Simulation summary

trigonal KZr6C2 (space group P-3m1, trigonal) by a learned potential, on a structure that the potential relaxed and DFT didn't -> volume of the MLFF-optimized structure without DFT optimization 20.99 A^3/atom, formation energy from a machine-learning potential on its own relaxed structure without DFT relaxation -0.354 eV/atom, energy relative to competing phases from a machine-learning potential, on a geometry optimized with the potential but not with DFT 149 meV/atom
monoclinic TiV2MoO10 (space group P21, monoclinic) by r²SCAN+U -> V/N 15.3 A^3/atom